When ordered Ba₀.₆₂₅Sr₀.₃₇₅ (#65) is calculated with r2SCAN, the avg. Bader vol. (Ba) is 58.6 Å³ and the avg. Bader vol. (Sr) is 65.5 Å³.
We ran r²SCAN+rVV10 on Bi₂AgY (#129) and found that its avg. Bader vol. (Y) is 17.4 Å³, its avg. Bader vol. (Ag) is 21.5 Å³ and its avg. Bader vol. (Bi) is 32.4 Å³.
When SnAuCu₆ (#187) is calculated with r2SCAN, the avg. Bader vol. (Cu) is 11.9 Å³, the avg. Bader vol. (Au) is 18.8 Å³ and the avg. Bader vol. (Sn) is 17.5 Å³.
We ran r²SCAN+U on U₂ScBa₃O₉ (#8) and found that its avg. Bader vol. (Ba) is 24.0 Å³, its avg. Bader vol. (Sc) is 8.4 Å³, its avg. Bader vol. (U) is 15.5 Å³ and its avg. Bader vol. (O) is 14.6 Å³.
When AlGa₂Pt₄La (#166) is calculated with r2SCAN, the avg. Bader vol. (La) is 21.3 Å³, the avg. Bader vol. (Pt) is 22.8 Å³, the avg. Bader vol. (Ga) is 12.7 Å³ and the avg. Bader vol. (Al) is 4.5 Å³.
We ran r2SCAN on TiBa₂PoO₆ (#225) and found that its avg. Bader vol. (Ba) is 22.6 Å³, its avg. Bader vol. (Ti) is 6.9 Å³, its avg. Bader vol. (Po) is 14.5 Å³ and its avg. Bader vol. (O) is 13.5 Å³.
When Sn₂Ni₂Ba (#12) is calculated with r2SCAN, the avg. Bader vol. (Ba) is 27.3 Å³, the avg. Bader vol. (Ni) is 17.2 Å³ and the avg. Bader vol. (Sn) is 27.6 Å³.
When ScFe3B2 (P6/mmm) is calculated with r2SCAN, the avg. Bader vol. (Sc) is 10.2 Å³, the avg. Bader vol. (Fe) is 11.6 Å³ and the avg. Bader vol. (B) is 9.6 Å³.